Computed values

Calculations on Li7AgO4 in R-3m with DFT-PBEsol yield a mh* (harmonic average over directions) of 2.078 m_0. Calculations on spinel Mg2GeO4 with GLLB-SC (remark: doubtful: the pseudopotential, basis or grid may have caused an error) yield a mh* (harmonic average over directions) of 2.334 m_0. With DFT-PBE, we obtain for Bi2Sr2O5 in P21/c (remark: doubtful) a mh* (harmonic average over directions) of 1.205 m_0. Calculations on GeZrO4 in P21/m ([010] axis strained by +2%, remaining dimensions unchanged) with DFT-PBE (remark: doubtful) yield a mh* (harmonic average over directions) of 2.873 m_0. With DFT-PBEsol, we obtain for In2GaAlO6 in R3 (remark: doubtful) a mh* (harmonic average over directions) of 1.862 m_0. With DFT (r2SCAN), we obtain for SnSiO4 in P21 (remark: doubtful) a mh* (harmonic average over directions) of 4.746 m_0. Calculations on AuRb5Se3 in P-62m with r²SCAN+D3(BJ) (remark: doubtful) yield a mh* (harmonic average over directions) of 2.756 m_0. Calculations on ordered Cd0.5Zn0.5Te in Cm (-3% equibiaxial strain in (001)) with DFT (r2SCAN) yield a mh* (harmonic average over directions) of 0.279 m_0 and an average of the two in-plane principal stresses (tension taken as positive) of -2.140 GPa. With DFT-PBEsol, we obtain for MgSiAs2 in Pna21 a mh* (harmonic average over directions) of 0.285 m_0. Calculations on SnTi2Ba3O9 in P4/mmm (at 12 gigapascals) with DFT (r2SCAN) (remark: doubtful) yield a mh* (harmonic average over directions) of 1.360 m_0. Calculations on ordered Sc0.5Ga0.5N in R-3m with revPBE yield a mh* (harmonic average over directions) of 0.637 m_0. Calculations on Al2ScLaO6 in R32 with DFT-PBE yield a mh* (harmonic average over directions) of 1.022 m_0.